- B2 RuYb: r2SCAN magnitude of m_s(Yb) with SOC 0.53 Bohr magnetons
- tetragonal intermetallic La2Pt4AlSn3 (P-4m2, No. 115): r2SCAN density of states at the Fermi energy 0.52 per eV per atom
- tetragonal barium magnesium bromide BaMgBr4 (I4_1/a, No. 88): r²SCAN+rVV10 mean Bader atomic volume of barium 27.2 Å3, mean Bader atomic volume of magnesium 6.5 Å3, mean Bader atomic volume of bromine 41.0 Å3
- tetragonal intermetallic FeNiIr4Ga2 (P4/mmm, No. 123): r2SCAN theoretical energy gap 0.0 eV
- monoclinic rubidium lanthanum uranium sulfide Rb2La2US6 (C2/m, No. 12): r²SCAN+rVV10 U 5f PDOS per atom integrated over occupied states 2.9, centroid of the occupied U 5f PDOS (E_VBM = 0) -0.70 eV, S 3p PDOS per atom integrated over occupied states 4.8, centroid of the occupied S 3p PDOS (E_VBM = 0) -2.47 eV
- tetragonal intermetallic Hf2NiPt9 (P4/mmm, No. 123): r2SCAN orbital-resolved DOS at E_F for Hf 5d (eV⁻¹ per Hf atom) 0.20, orbital-resolved DOS at E_F for Ni 3d (eV⁻¹ per Ni atom) 0.97, orbital-resolved DOS at E_F for Pt 5d (eV⁻¹ per Pt atom) 0.62
- orthorhombic intermetallic SrPtZn (Pnma, No. 62): r2SCAN absorption cross section per unit volume of a small sphere in water from 400 to 700 nm 20 μm²/μm³, absorption cross section per unit volume of a small sphere in water from 700 to 1350 nm 7.2 μm²/μm³
- monoclinic C19H16O (Cc, No. 9): r²SCAN+rVV10 energy separation ΔE to the next valence band 0.00 eV
- hexagonal scandium tungsten carbide ScWC2 (P6_3/mmc, No. 194): r2SCAN average imaginary part of the interband relative permittivity (800–2500 nm) 12
- MgCuAs (P63mc): r2SCAN Cu 3d PDOS per atom integrated over occupied states 9.8, centroid of the occupied Cu 3d PDOS (E_VBM = 0) -3.80 eV, As 4s PDOS per atom integrated over occupied states 1.8, centroid of the occupied As 4s PDOS (E_VBM = 0) -12.07 eV, As 4p PDOS per atom integrated over occupied states 4.7, centroid of the occupied As 4p PDOS (E_VBM = 0) -4.15 eV
- tetragonal strontium gallium telluride SrGa2Te4 (I422, No. 97): r²SCAN+rVV10 pressure derivative of the band gap -108 meV/GPa, theoretical V(dE_g/dV) 3.10 eV, theoretical slope of the minimum direct gap vs. ln(V/V_0) 1.27 eV, bulk modulus −V(∂P/∂V) 28.8 GPa
- LaIn2S4 (Cmcm): r2SCAN ΔH_f -1.3 eV/atom